First-principles data

1. bare a-Al2O3, F atom (in F5W; bonded to W, and to Al of the surface; F-W 2.00 Å, F-surface Al 1.99 Å) of reacted WF6 (split into F5W (on Al and O) and F (on Al)), coverage 0.90 × 10¹⁴ cm⁻²: r2SCAN on r2SCAN+rVV10 geometries (remark: one small patch, and a learned potential made the glass; other products may be lower; less sure, as electrons probably drifted into a level that the hole pulls down) final-state Bader charge of F, including the core-hole charge -0.01 e, ΔN_Bader of the adsorbate (core-hole state minus ground state, overestimates charge transfer) 0.19
2. hydroxylated (-111) surface of monoclinic HfO2 (2.3 terminal OH/nm², 2.3 bridging OH/nm², 2.3 H2O/nm²), F atom (bonded to Mo; one of 2 alike) of intact adsorbed MoF6, coverage 0.76 × 10¹⁴ cm⁻²: r2SCAN on r2SCAN+rVV10 geometries (remark: a bond of the surface opens; less sure, as electrons probably drifted into a level that the hole pulls down) final-state Bader charge of F, including the core-hole charge 0.05 e, ΔN_Bader of the adsorbate (core-hole state minus ground state, overestimates charge transfer) 0.40
3. Si0.5Ge0.5(100)(2×1) surface with one chlorine atom bonded to each end of every dimer, F atom (bonded to Si and Ge of the surface) of reacted XeF2 (split into Xe (with no bond to the surface), F (on Ge and Si) and F (on Si)), coverage 0.82 × 10¹⁴ cm⁻²: r2SCAN on r2SCAN+rVV10 geometries (remark: one random arrangement of the alloy; other products may be lower) atoms-in-molecules (AIM) charge on F in the ground state -0.85 e, final-state Bader charge of F, including the core-hole charge -0.11 e, ΔN_Bader of the adsorbate (core-hole state minus ground state, overestimates charge transfer) 0.24
4. cubic yttrium oxide, F on the O site neighboring Zr on the Y site (FO–ZrY), charge 0, on the Y site with 6 O at 2.25 to 2.33 Å, atom: F with 3 Y at 2.25 to 2.38 Å and 2 O at 2.80 to 2.86 Å, part of the defect: r2SCAN QTAIM atomic charge of F in the ground state -0.86 e